- Ge5SSe2Te2 (I4mm): r2SCAN+SOC average electron effective mass 0.19 mₑ
- B2GaP3 (P3m1): HISS average electron effective mass 0.31 mₑ
- Br5GaNa4 (I4/m): r2SCAN average electron effective mass 0.43 mₑ
- CdHg2In3O3Sb3 (Cm): HSE06 average electron effective mass 0.11 mₑ
- Au2KNaS2 (Amm2): HSE06 average electron effective mass 0.67 mₑ
- AlIn3N6Sc2 (P3m1): r2SCAN+rVV10 (remark: doubtful) average electron effective mass 0.52 mₑ
- Ag2SiS3 (Cmc21): MS1 average electron effective mass 0.25 mₑ
- Cs3RbAg2Bi2 (Pm): PBEsol average electron effective mass 0.19 mₑ
- AlAuI4 (I-4): LDA average electron effective mass 0.26 mₑ
- BrH2ISr2 (P4mm): PBEsol (remark: doubtful) average electron effective mass 0.46 mₑ
- HgPb2ICl3 (Cm): HISS average electron effective mass 0.35 mₑ
- AsAuRb2 (Cmcm): r2SCAN+rVV10 average electron effective mass 0.34 mₑ
- Ca2F3H3O3Zn (Cm): TASK average electron effective mass 0.62 mₑ
- Ag3AuSeTe (Cm): rVV10 average electron effective mass 0.19 mₑ
- Au3NbTe4 (P-43m): HLE17 average electron effective mass 1.17 mₑ
- AsKLiNaS4 (I-4): LDA average electron effective mass 0.78 mₑ
- GaNaO4Sn (I-4): PBEsol average electron effective mass 0.39 mₑ
- AgAlGeS4 (I-4): r2SCAN (remark: doubtful) average electron effective mass 1.17 mₑ
- Br2I2La3O4Y (I4mm): rVV10 average electron effective mass 1.02 mₑ
- AlAsCaO (P63mc): r2SCAN average electron effective mass 0.32 mₑ
- GaNbO4 (I-4): BLYP average electron effective mass 1.81 mₑ
- GeO8Si2Sn (Immm): LDA average electron effective mass 0.33 mₑ
- BiInS6Sb2 (Cm): r2SCAN+D3(BJ) average electron effective mass 0.35 mₑ
- Rb3KTe2 (P-4m2): TASK average electron effective mass 0.39 mₑ
- InGaAl2Sb2As2 (Cm): r2SCAN+D3(BJ)-ATM average electron effective mass 0.16 mₑ
- Au2BiCs4P (Amm2): r2SCAN average electron effective mass 0.50 mₑ
- Cl6CsGaSn (P312): PBEsol+D3(BJ) average electron effective mass 1.28 mₑ
- BaTiAsPS8 (P3): optB88-vdW average electron effective mass 1.58 mₑ
- Ag2HgGeTeSSe2 (P1): MS1 (remark: doubtful: the gap is so narrow that the bands may be inverted) average electron effective mass 0.09 mₑ
- CsF4O2OsRb (Cm): r2SCAN (remark: doubtful) average electron effective mass 4.46 mₑ
- AlLiPdTi (F-43m): r2SCAN average electron effective mass 2.11 mₑ
- BaBi2O6Zr (R-3): r2SCAN average electron effective mass 0.62 mₑ